First-principles data

clean (0001) surface of ruthenium in comparison with amorphous SiO2 bearing 4.1 OH per square nanometer, initial uptake of MoCl5 after the inhibitor acetylacetone (enol) (100 Pa; a layer with a one-molecule gap in each cell wherever it stays), precursor pressure of 10 Pa | transition-state theory on optB88-vdW//r²SCAN+rVV10 (no better than guessing on published processes) (remark: r2SCAN+rVV10 missed its lab check on sticking probabilities; first steps on ideal surfaces, not a film's selectivity; one patch of a glass that a learned potential made; the slab has a lower form; this approach missed its lab check on selectivity; uptake on Ru(0001) may be too high; uptake on SiO2 may be too low) | log10 of the uptake selectivity for Ru(0001) over SiO2 (ratio of rates) at 250 °C 0.0 | log10 of the uptake selectivity for Ru(0001) over SiO2 (ratio of rates) at 400 °C 0.4 | log10 of the uptake selectivity for Ru(0001) over SiO2 (ratio of rates) at 550 °C 1.0